r2SCAN+rVV10 predicts that N1 Sb1 Sc1 [I4/mmm] has a formation energy of -1.21 eV atom⁻¹.
r2SCAN+rVV10 predicts that As1 S3 Sb1 [Pnma] has a formation energy of -0.21 eV atom⁻¹.
r2SCAN predicts that SbO2F [P21/c] has a formation energy of -1.73 eV atom⁻¹.
r2SCAN gives RuOs2Ir [Amm2] a formation energy of 0.03 eV atom⁻¹.
r2SCAN gives LaSc3Si3 [Pnma] a formation energy of -0.80 eV atom⁻¹.
r2SCAN gives Ag1 Cu1 Ge1 [Pnma] a formation energy of 0.17 eV atom⁻¹.
r2SCAN+rVV10 predicts that Bi2 Pd2 Sn1 [Cmc2_1] has a formation energy of -0.32 eV atom⁻¹.
r2SCAN gives Fe4 Si2 Ti1 Zn1 [P4/mmm] a formation energy of -0.21 eV atom⁻¹.